DFT results

Cu₂₀Zr₈₀ glass | r²SCAN (remark: a learned potential made the glass) | density 6.79 g/cm³
Te₄₆Se₂₈Ge₁₅Sb₁₁ glass | r2SCAN+rVV10 (remark: a learned potential made the glass) | density 5.212 g/cm³ | Young's modulus 18.763 GPa | mean coordination 2.463 | mean bond length 2.632 Å | formation energy -0.047 eV/atom
amorphous Co70B15Fe10Zr5 | r²SCAN (remark: a learned potential made the glass) | density 8.21 g/cm³
amorphous Sn55In26Al19 oxide | r2SCAN+rVV10 (remark: a learned potential made the glass) | density 6.230 g/cm³ | Young's modulus 134.373 GPa | mean coordination of the cations 5.650 | mean bond length 2.056 Å | formation energy -2.012 eV/atom